With r²SCAN, we obtain for K2HfTeO6 (space group Fm-3m) a bulk modulus divided by modulus of rigidity of 1.44, a longitudinal acoustic velocity of 7.36 km/s, a transverse speed of sound of 4.42 km/s, a mean sound velocity v_m of 4.89 km/s, a Debye temperature of 622 K and a κ_L,min of 1.6 W/mK.

Calculations on anti-bixbyite magnesium phosphide with r²SCAN yield a bulk modulus divided by modulus of rigidity of 1.73, a longitudinal acoustic velocity of 7.27 km/s, a transverse speed of sound of 4.15 km/s, a mean sound velocity v_m of 4.61 km/s, a Debye temperature of 493 K and a κ_L,min of 1.1 W/mK.

With r²SCAN, we obtain for Ca2LaNbO6 (space group No. 7) a bulk modulus divided by modulus of rigidity of 2.11, a longitudinal acoustic velocity of 6.74 km/s, a transverse speed of sound of 3.63 km/s, a mean sound velocity v_m of 4.05 km/s, a Debye temperature of 505 K and a κ_L,min of 1.4 W/mK.

With r²SCAN, we obtain for NiCu2Zn5 (space group No. 139) (remark: metallic, and in good metals electrons carry most of the heat) a bulk modulus divided by modulus of rigidity of 3.24, a longitudinal acoustic velocity of 4.72 km/s, a transverse speed of sound of 2.21 km/s, a mean sound velocity v_m of 2.48 km/s, a Debye temperature of 319 K and a κ_L,min of 0.94 W/mK.